Computed values

[PBE0-D3(BJ) on r²SCAN+rVV10 geometries] amorphous SiCN:H dielectric whose H atomic fraction is 39% (represented by Si36N22C28H54), reaction Si-CH3 + HBr → Si-Br + CH4 of one molecule with one Si-CH3 bond, site selected as typical, Si–C distance 1.86 Å, first shell of 2 N and 2 C for the attacked Si, 3 H and 1 Si for the leaving C, Si–C–neighbor angles 110°, 111°, 112° (remark: the same calculation in r2SCAN+rVV10 missed its lab check on reaction energies; the glass is a bond-switching model): reaction energy (from the free gas and the empty glass, with the by-product removed to the gas, negative if favourable) = -1.23 eV
[optB88-vdW//rev-vdW-DF2] the reaction Mo(CO)* → Mo* + CO* on Mo(321) (remark: this method puts whole depositions too far uphill): reaction energy (each species adsorbed separately) = 0.16 eV
[HSE06-D3(BJ)//r²SCAN+rVV10] Si(110), with one H on each top Si atom, reaction Si-H* + SiH3Cl → Si-SiH3* + HCl, 1.25 nm² cell (remark: not checked against measurements): reaction energy (from the separated reactants to the adsorbed products) = 0.35 eV, reaction energy (from the separated reactants to the separated products) = 0.52 eV, desorption energy of the gaseous product = 0.18 eV
[optB88-vdW//r²SCAN+rVV10] amorphous Si3N4 with 4.3 NH2 and 4.3 NH per nm², reaction N-H* + SiH3(nBu) → N-SiH2(nBu)* + H2 (SiH3(nBu) = butylsilane), 1.16 nm² cell (remark: not checked against measurements; its edge-sharing tetrahedra may be unusually reactive; one patch of a glass that a learned potential made; the slab has a lower form): reaction energy (from the separated reactants to the adsorbed products) = -1.10 eV, reaction energy (from the separated reactants to the separated products) = -1.02 eV, desorption energy of the gaseous product = 0.08 eV